First-principles data

Task: estimate the DFT (PBEsol) result for the (0 0 1) surface of monoclinic ordered Rb0.5Li0.5F in C2/c (11.6 Å film).
Answer: EA 0.8 eV

Task: estimate the DFT (PBE) result for rhombohedral ordered Ge2.5Si0.5N4 in R-3m.
Answer: lattice parameter a 5.827 Å and c 14.25 Å

Task: estimate the DFT (PBE) result for the (0001) surface of α-quartz SiO2 in P3121 (5.5 Å film) (remark: doubtful: it includes the strain energy of another functional's geometry).
Answer: surface energy 2.2 J/m^2
Experimentally, SiO2 (quartz, P3121) has a mean surface energy of 0.78 J/m² (powder).

Task: estimate the PBE+D3(BJ) result for a neutral Sb vacancy (site 3 of 3) in BiSb3Te6 in Cm (30-atom cell).
Answer: mean density of states in a window of roughly ±0.4 eV centred on EF 0.252 states/eV per atom

Task: estimate the DFT (PBE) result for the (0 1 0) surface of monoclinic NbW2SiGe5 in Cm (9.3 Å film).
Answer: mean density of states in a window of roughly ±0.2 eV centred on EF 0.684 states/eV per atom

Q: What does r2SCAN meta-GGA give for the (1 1 0) surface of orthorhombic LaSO in Cmce (8.0 Å film)?
A: The VBM depth below vacuum is 3.9 eV.

Q: What does PET-MAD-S 1.6+D3(BJ) (machine-learned potential) give for triclinic ordered TiBr1.5Cl2.5 in P1?
A: The mean atomic volume is 27 Å^3/atom.

Q: What does RPBE give for Al2NAs in P3m1?
A: The mean density of states in a window of roughly ±0.4 eV centred on EF is 0.108 states/eV per atom.